DFT results

In2Ga3AlN6 (P3m1)
functional: RPBE
mean electron effective mass: 0.13 m_e

NaZnCO3F (No. 187), at 6 GPa
functional: vdW-DF-cx
remark: doubtful
hole mass (harmonic mean over directions): 2.496 m_e

KSrCl3 (No. 127)
functional: RPBE+D3
remark: doubtful
hole mass (harmonic mean over directions): 2.116 m_e

Mg3Zn2O5 (Immm)
functional: PBEsol
hole mass (harmonic mean over directions): 1.500 m_e

Li2BiAsF12 (No. 2)
functional: PBE
lattice constant a: 5.351 Å
lattice constant b: 5.526 Å
lattice constant c: 9.272 Å
density: 3.830 g/cm³
mean distance to the nearest neighbour: 1.912 Å

TaVO5 (No. 6)
functional: r2SCAN
remark: doubtful: it includes the strain energy of another functional's geometry
formation energy: -2.71 eV/atom

B2NAs (No. 115), -1.5% [001] uniaxial strain
functional: GFN1-xTB (tight binding)
calculated smallest direct gap: 2.213 eV

Co5Cu3 (No. 42), (010) in-plane biaxial strain of -1.5%
functional: PBEsol
net magnetic moment: 0.97 μB/atom

ordered Ge0.75Si0.25 (No. 115), +2% [001] uniaxial strain
functional: GFN1-xTB (tight binding)
remark: doubtful: the gap is so narrow that the bands may be crossed or inverted
calculated smallest direct gap: 0.309 eV

KAgPdBr4 (No. 47)
functional: PET-MAD-S 1.6 (machine-learned potential)
lowest optical phonon at the zone centre (negative if imaginary): 14.09 cm⁻¹

PtPdNi2 (C2/m)
functional: PBEsol
net magnetic moment: 0.52 μB/atom

Zn3As2 (No. 206), (001) biaxial strain, ε∥ = +2%, ε⊥ = 0
functional: PBE
mean distance to the nearest neighbour: 2.505 Å
shortest distance from As to its first shell of neighbours: 2.490 Å
longest distance from As to its first shell of neighbours: 2.615 Å

ordered Sb2Se1.5Te1.5 (No. 12), shear strain of +4.5% between the [010] and [100] directions
functional: rev-vdW-DF2
calculated band gap: 0.00 eV
measured: unstrained Sb2Se1.5Te1.5 (alloy): optical gap = 0.09 eV (optical properties)

In2GaP3 (No. 44), +1.6% [010] uniaxial strain
functional: GW (G0W0 from PBE)
calculated band gap: 1.45 eV

ordered Hg0.5Cd0.5S0.75Se0.25 (No. 156)
functional: PET-OMAD-S (machine-learned potential)
formation energy: -0.40 eV/atom

Ga2AlAs3 (No. 44)
functional: GFN1-xTB (tight binding)
volume: 23.2 Å³/atom